AlN(10-10) with 1 ML OH atop surface Al and 1 ML H atop surface N (one per site), band of the C-H stretch of CH3 bonded to N (the 3rd highest in wavenumber of 3 such; one mode per cell) at the reacting site after the step O-H* + Hf(NMe2)4 → O-Hf(NMe2)3* + HNMe2, 0.9 nm² per periodic cell by DFT-PBEsol (remark: the product may have lower forms) => harmonic wavenumber 2838 cm-1
4H-SiC(0001), with one OH on each top Si atom, band of the bend of OH bonded to Si (mixed with the Si-O stretch of OH bonded to Si; the lower in wavenumber of 2 such; one mode per cell) at the reacting site after the step O-H* + SiMe3(NMe2) → O-SiMe3* + HNMe2, 1.0 nm² cell by r²SCAN+rVV10 (remark: an idealized termination; the product may have lower forms) => harmonic wavenumber 934 cm-1
pristine Mo(110) slab, band of the symmetric Mo-C stretch of CH bonded to two C and two Mo (mixed with the skeletal bend at CH bonded to two C and two Mo; Mo-C stretch of CH bonded to two C and Mo; one mode per cell) at the reacting site before the step C5H5* + H* → CpH (earlier: CpH dissociates at a bond to H), 1.1 nm² per periodic cell by r²SCAN+rVV10 (remark: such values missed their lab check in r2SCAN+rVV10) => harmonic wavenumber 359 cm-1, harmonic wavenumber with D in place of H 350 cm-1
α-cristobalite SiO2(101) with 4.9 single silanols per nm², loss peak (mostly the bend of OH bonded to Al and Si) in the infrared difference spectrum (after less before, reacting groups only, field normal to the surface, 20 cm-1 line width) of the step Al-O-H* + Hf(NMe2)4 → Al-O-Hf(NMe2)3* + HNMe2 (earlier: AlMe3 monomer binds at O-H and loses Me as CH4, then H2O replaces the grafted group's Me with OH, releasing CH4 (twice)), 1.6 nm² cell by r²SCAN+rVV10 (remark: such values missed their lab check in r2SCAN+rVV10; the product may have lower forms) => harmonic wavenumber 1146 cm-1
adsorbate-free Si(100) with tilted dimers in a p(2×2) arrangement, band of the rock of CH3 bonded to N (mixed with the antisymmetric N-C stretch of CH3 bonded to N; the 3rd highest in wavenumber of 3 such; 2 modes per cell) at the reacting site after the step HfCp(NMe2)3 → Hf(C5H5)(NMe2)2* + NMe2*, 1.2 nm² per periodic cell by r²SCAN+rVV10 (remark: the product may have lower forms) => harmonic wavenumber (intensity-weighted mean) 1065 cm-1, harmonic wavenumber with D in place of H 824 cm-1
HfSiO4 in I41/amd, P on Si's site next to Y on Hf's site, charge 0, C2v symmetry, local vibrational mode: the only one by HSE06 at r²SCAN's lattice (remark: its lab check passed, but had no case like this; may lie within the host's longitudinal optical band) => harmonic wavenumber 1147 cm-1
β-Si₃N₄(0001) with 6.0 NH₂/nm² and 6.0 NH/nm², band of the rock of CH3 bonded to N (the 3rd highest in wavenumber of 3 such; 2 modes per cell) at the reacting site after the step N-Hf(NH2)(NMe2)2* + NH3 → N-Hf(NH2)2(NMe2)* + HNMe2 (earlier: Hf(NMe2)4 binds at N-H and loses NMe2 as HNMe2, then NH3 replaces the grafted group's NMe2 with NH2, releasing HNMe2), 1.5 nm² per periodic cell by r²SCAN+rVV10 (remark: such values missed their lab check in r2SCAN+rVV10; the product may have lower forms) => harmonic wavenumber (intensity-weighted mean) 1085 cm-1, harmonic wavenumber with D in place of H 833 cm-1
2H-molybdenum disulfide in P6₃/mmc, N_S-C_S associate, 2H polytype, at the measured lattice, charge -1, C3v symmetry, local vibrational mode: the 2nd highest of 4, shared by the defect's C and N by RPBE => harmonic wavenumber 686 cm-1
OH-terminated amorphous HfO₂ (6.7 OH nm⁻²), band of the bend of OH bonded to two Hf (the 4th highest in wavenumber of 6 such; 2 modes per cell), 1.2 nm² per periodic cell by rev-vdW-DF2 (remark: such values missed their lab check in r2SCAN+rVV10; one small patch, and a learned potential made the glass) => harmonic wavenumber (intensity-weighted mean) 729 cm-1
β-gallium oxide, Oᵢ-Si_Ga associate, charge +1, at a 4-fold site of Ga and a 3-fold site of O, Cs symmetry, local vibrational mode: the 2nd highest of 5 by PBEsol at r²SCAN's lattice (remark: its lab check passed, but had no case like this) => harmonic wavenumber 921 cm-1
pristine Ir(111) slab, band of the bend of CH bonded to two C and Ru (mixed with the C-C stretch of CH bonded to two C and Ru; the 3rd highest in wavenumber of 5 such; 5 modes per cell) at the reacting site after the step Ru(EtCp)2 → C14H17Ru* + H* (Ru(EtCp)2 dissociates at a C-H bond of an ethyl's CH3), 1.0 nm² per periodic cell by rev-vdW-DF2 (remark: such values missed their lab check in r2SCAN+rVV10; the product may have lower forms) => harmonic wavenumber (intensity-weighted mean) 1027 cm-1
pristine Pt(111) slab, band of the Mo-O stretch of O bonded to Mo (one mode per cell) at the reacting site after the step MoO2Cl2 → MoOCl2* + O*, 1.1 nm² per periodic cell by DFT-PBEsol (remark: such values missed their lab check in r2SCAN+rVV10; the product may have lower forms) => harmonic wavenumber 995 cm-1